HSE06 gives oxygen vacancy with 2 incorporated hydrogen atoms near the interface of amorphous Al2O3 on amorphous In3GaZn2O8 (0.4 Å into the amorphous Al2O3 from interface 2) (remark: one site in one model; a nearby site is lower; a lower state of another sort isn't counted; includes a wider rearrangement of the stack; a lower structure may be missing; not checked against measurements) a binding energy of 2 H relative to free atoms (positive = bound), in charge state +2 before and after of 4.90 eV and a passivation energy gain relative to 2 free H atoms (positive = bound), for the Fermi level at EC in a-In3GaZn2O8 of 4.90 eV.
r2SCAN+rVV10 gives an antipolar o-ZrO2 (100) film (Pbca, freestanding, 6 cation layers thick) (indexed on a 10.1 × 5.3 × 5.1 Å cell, with 2 × (O added as a peroxide) on each face per 27 Å² cell) (remark: not checked against measurements) an out-of-plane distance between metal-ion layers 1 and 2, numbered from each free surface and averaged over the two of 2.364 Å, an out-of-plane distance between metal-ion layers 2 and 3, numbered from each free surface and averaged over the two of 2.708 Å and an out-of-plane distance between metal-ion layers 3 and 4, numbered from each free surface and averaged over the two of 2.330 Å.